- SrIrPt (#74): DFT (r2SCAN) total ms (with SOC) 0.00 μB per formula unit
- Y3AuZn3 (#44): DFT (r2SCAN) total ms (with SOC) 0.75 μB per formula unit